Within r2SCAN+SOC, Y2Sn3 [Cmcm] is found to have a formation energy of -0.56 eV/atom.
Within WC, RhMn [Pm-3m] is found to have a density of states within about 0.2 eV of the Fermi level of 0.790 states/eV per atom, a mean Fermi velocity of 3.966 10⁵ m/s, a spin polarisation near the Fermi level of 79.57 % and a largest spin moment on one atom of 3.464 μB. Measurements on RhMn (tetragonal CuAu (L1_0) type, P4/mmm) find an ordered moment of 2.3 μB (for Mn, 77 K, neutron diffraction).
Within DFT (PBEsol), the zinc gallium fluoride ZnGaF5 [No. 71] (ε_[100] = +3%, uniaxial) is found to have a volume of 13.0 Å³/atom.
the nickel indium arsenide Ni5InAs [No. 123] was studied in LAK, where its density of states within about 0.2 eV of the Fermi level equals 0.207 states/eV per atom.
Within DFT (PBEsol), La4SbSe2S [No. 69] is found to have a volume of 28.2 Å³/atom.
Within DFT (r2SCAN), SrAg2GeS4 [No. 31] ((100) biaxial strain, ε = +3%) is found to have a mean electron effective mass of 0.23 m_e.
Pb6SSe3Te2 [P3m1] was studied in DFT (r2SCAN), where its volume equals 30.7 Å³/atom.
bismuth(III) telluride (Bi2Te3) [No. 164] (under biaxial strain of +2% in the (0001) plane, other dimensions fixed) was studied in GLLB-SC, where its mean electron effective mass equals 0.15 m_e. When unstrained Bi2Te3 (tetradymite, R-3m) is measured, the electron mass is 0.58 m_e (density-of-states).